Computed values

We ran r2SCAN on an In atom (bonded to 5 O; 2.64 Å from the defect) at an O vacancy holding two H (charge +2; as one H on metal and a hydroxyl; the missing O was bonded to 2 Ga and 1 Zn; nearest metals Ga at 2.0 Å, Zn at 2.1 Å, Ga at 2.5 Å, Ga at 3.1 Å and In at 3.4 Å) in InGaZnO4 in the amorphous state (remark: such values missed their lab check, which had only other elements; a learned potential made the glass) and found that its ¹¹⁵In quadrupolar coupling constant C_Q is 204 MHz and its EFG asymmetry parameter η is 0.14. When an In atom (bonded to 5 O and 1 H; to 6 O without the defect; 1.98 Å from the defect) at an O vacancy holding one H (charge +1; as H on metal; the missing O was bonded to 3 In and 1 Zn; nearest metals Zn at 1.9 Å, In at 2.2 Å, In at 2.6 Å, In at 2.7 Å and Zn at 2.7 Å) in amorphous oxide of In and Zn in the atomic ratio 1:1 is calculated with LAK on r²SCAN geometries (remark: such values missed their lab check, which had only other elements; a learned potential made the glass), the ¹¹⁵In quadrupolar coupling constant C_Q is -115 MHz. We ran HSE06 on r²SCAN geometries on an In atom (bonded to 5 O; 3.87 Å from the defect) at interstitial H (charge +1; as a hydroxyl; nearest metals Ga at 2.4 Å, In at 2.7 Å, Ga at 3.0 Å, Ga at 3.0 Å and In at 3.1 Å) in amorphous oxide of In and Ga in the atomic ratio 1:1 (remark: such values missed their lab check, which had only other elements; a learned potential made the glass) and found that its ¹¹⁵In quadrupolar coupling constant C_Q is -184 MHz. When an In atom (bonded to 4 O; to 5 O without the defect; 3.33 Å from the defect) at interstitial H (charge -1; as a hydroxyl; nearest metals In at 2.6 Å, Ga at 2.7 Å, In at 2.7 Å, In at 3.1 Å and Zn at 3.2 Å) in amorphous In-Ga-Zn oxide (In:Ga:Zn = 10:1:1) is calculated with LAK on r²SCAN geometries (remark: such values missed their lab check, which had only other elements; a learned potential made the glass; metals trap two of the electrons, and in HSE06 such forms are almost never as stable as charge +1; includes a lasting rearrangement of the glass; the sign means little, as η is near 1), the ¹¹⁵In quadrupolar coupling constant C_Q is -248 MHz. We ran HSE06 on r²SCAN geometries on an In atom (bonded to 4 O; 3.79 Å from the defect) at an O vacancy (charge +2; the missing O was bonded to 2 In, 1 Ga and 1 Zn; nearest metals Zn at 2.2 Å, Ga at 2.4 Å, In at 2.4 Å, In at 2.6 Å and Zn at 3.5 Å) in a-InGaZnO (In:Ga:Zn = 2:1:1) (remark: such values missed their lab check, which had only other elements; a learned potential made the glass) and found that its ¹¹⁵In quadrupolar coupling constant C_Q is -278 MHz. We ran r2SCAN on an In atom (bonded to 4 O and 1 H; to 5 O without the defect; 2.20 Å from the defect) at an O vacancy holding one H (charge +1; as H on metal; the missing O was bonded to 1 In and 3 Zn; nearest metals Zn at 1.7 Å, Zn at 1.9 Å, In at 2.2 Å, Zn at 2.5 Å and Ga at 3.6 Å) in a-InGaZnO (In:Ga:Zn = 1:1:4) (remark: such values missed their lab check, which had only other elements; a learned potential made the glass) and found that its ¹¹⁵In quadrupolar coupling constant C_Q is -241 MHz and its EFG asymmetry parameter η is 0.75. We ran LAK on r²SCAN geometries on an In atom (bonded to 6 O; 3.81 Å from the defect) at an O vacancy holding two H (charge +2; as one H on metal and a hydroxyl; the missing O was bonded to 1 In and 2 Ga; nearest metals Ga at 1.6 Å, Ga at 2.0 Å, In at 2.6 Å, Ga at 3.2 Å and Ga at 3.3 Å) in amorphous In-Ga-Zn oxide (In:Ga:Zn = 1:4:1) (remark: such values missed their lab check, which had only other elements; a learned potential made the glass) and found that its ¹¹⁵In quadrupolar coupling constant C_Q is -194 MHz. We ran r²SCAN with semicore states on an In atom (bonded to 6 O at 2.08 to 2.39 Å) in a-InGaZnO (In:Ga:Zn = 5:1:3) (melt-quench model no. 2, without defects) (remark: such values missed their lab check, which had only other elements; a learned potential made the glass) and found that its ¹¹⁵In quadrupolar coupling constant C_Q is -97 MHz. We ran r²SCAN with semicore states on an In atom (bonded to 5 O at 2.10 to 2.23 Å) in amorphous In-Ga-Zn oxide (In:Ga:Zn = 4:1:1) (defect-free, quenched sample 3) (remark: such values missed their lab check, which had only other elements; a learned potential made the glass) and found that its ¹¹⁵In quadrupolar coupling constant C_Q is 320 MHz. When an In atom (bonded to 4 O at 2.03 to 2.15 Å) in amorphous In-Ga-Zn oxide (In:Ga:Zn = 1:1:2) (defect-free, quenched sample 4) is calculated with LAK on r²SCAN geometries (remark: such values missed their lab check, which had only other elements; a learned potential made the glass), the ¹¹⁵In quadrupolar coupling constant C_Q is -244 MHz. When an In atom (bonded to 6 O at 2.10 to 2.33 Å) in a-InGaZnO (In:Ga:Zn = 2:2:1) (melt-quench model no. 3, without defects) is calculated with r2SCAN (remark: such values missed their lab check, which had only other elements; a learned potential made the glass), the ¹¹⁵In quadrupolar coupling constant C_Q is -151 MHz and the EFG asymmetry parameter η is 0.83. We ran HSE06 on r²SCAN geometries on an In atom (bonded to 5 O and 1 H; to 6 O without the defect; 2.17 Å from the defect) at an O vacancy holding two H (charge 0; as two H on metals; the missing O was bonded to 3 In and 1 Ga; nearest metals Ga at 1.9 Å, In at 2.2 Å, In at 2.3 Å, In at 2.5 Å and In at 3.4 Å) in amorphous oxide of In and Ga in the atomic ratio 2:1 (remark: such values missed their lab check, which had only other elements; a learned potential made the glass) and found that its ¹¹⁵In quadrupolar coupling constant C_Q is -234 MHz. We ran HSE06 on r²SCAN geometries on an In atom (bonded to 6 O; 3.74 Å from the defect) at interstitial H (charge -1; as H on metal; nearest metals In at 1.9 Å, In at 2.0 Å, In at 2.8 Å, In at 2.8 Å and In at 3.3 Å) in In2O3 in the amorphous state (remark: such values missed their lab check, which had only other elements; a learned potential made the glass; usually not the lowest form at this charge; the sign means little, as η is near 1) and found that its ¹¹⁵In quadrupolar coupling constant C_Q is -271 MHz. When an In atom (bonded to 6 O; 2.72 Å from the defect) at an O vacancy (charge 0; the missing O was bonded to 2 In and 2 Zn; nearest metals In at 1.4 Å, Zn at 2.2 Å, Zn at 2.6 Å, Zn at 2.6 Å and In at 2.7 Å) in a-InGaZnO (In:Ga:Zn = 5:1:6) is calculated with LAK on r²SCAN geometries (remark: such values missed their lab check, which had only other elements; a learned potential made the glass), the ¹¹⁵In quadrupolar coupling constant C_Q is 219 MHz. We ran r2SCAN on an In atom (with a share of the trapped electrons; neighbours O at 2.17, 2.19 and 2.24 Å; nearest metal Zn at 3.09 Å; 2.58 Å from the defect) at interstitial H (charge -1; as a hydroxyl; nearest metals Ga at 2.4 Å, In at 2.6 Å, In at 2.7 Å, Zn at 3.3 Å and In at 3.6 Å) in amorphous In-Ga-Zn oxide (In:Ga:Zn = 3:1:2) (remark: such values missed their lab check, which had only other elements; a learned potential made the glass; it may ionize in a larger cell; metals trap two of the electrons, and in HSE06 such forms are almost never as stable as charge +1) and found that its ¹¹⁵In quadrupolar coupling constant C_Q is -223 MHz and its EFG asymmetry parameter η is 0.61. We ran HSE06 on r²SCAN geometries on an In atom (bonded to 5 O; 3.90 Å from the defect) at interstitial H (charge -1; as H on metal; nearest metals In at 1.8 Å, Ga at 1.9 Å, In at 2.8 Å, In at 3.0 Å and In at 3.2 Å) in a-InGaZnO (In:Ga:Zn = 3:1:1) (remark: such values missed their lab check, which had only other elements; a learned potential made the glass; usually not the lowest form at this charge; the sign means little, as η is near 1) and found that its ¹¹⁵In quadrupolar coupling constant C_Q is -203 MHz.